r²SCAN predicts that YRhSi (Pnma) has a spectral width of the hyperbolic region of 0.00 eV, a chroma C* of 3, a L* of 73, a CIELAB a* of -3, a b* (yellowness/blueness) of 2 and a minimum principal-axis plasma energy ħω_p,min of 2.48 eV.

r²SCAN gives Sc4Pt3 (P4/mmm) a spectral width of the hyperbolic region of 0.00 eV, a chroma C* of 29, a L* of 78, a CIELAB a* of 2, a b* (yellowness/blueness) of 29 and a minimum principal-axis plasma energy ħω_p,min of 4.09 eV.